Computed values

[PBEsol] Ruddlesden-Popper O4Sr2Ti (I4/mmm, #139), -3% biaxial strain in the (001) plane: perpendicular strain ε⊥ along the (001) normal = 2.080 %
[PBEsol] Hf2Pd (I4/mmm, #139), +1% biaxial strain in the (001) plane: perpendicular strain ε⊥ along the (001) normal = -1.294 %
[PBEsol] ordered Mg0.75Zn0.25O (P4/mmm, #123), -2.4% biaxial strain in the (001) plane: perpendicular strain ε⊥ along the (001) normal = 1.877 %
[PBEsol] CuAu-ordered Ga0.5Al0.5N, +0.5% biaxial strain in the (001) plane (remark: doubtful): perpendicular strain ε⊥ along the (001) normal = -0.567 %